{"compound": "TaNb2VO10", "space_group": "Pm", "method": "PBE+U", "computed band gap [eV]": 1.1}
{"compound": "fluorite zirconium dioxide", "method": "PBEsol0", "computed band gap [eV]": 5.7, "experiment": "band gap = 5.8 eV (cubic fluorite, indirect)"}